{"compound": "SrCaMg4In2Sn2", "space_group": "Amm2", "method": "r²SCAN", "formation energy [eV/atom]": -0.44}